Computed values

ZnCu2SiTe4 (I-4)
functional: HSEsol
energy of formation: -0.30 eV per atom

OsLu2O5 (C2/m)
functional: DFT (r2SCAN)
energy of formation: -2.81 eV per atom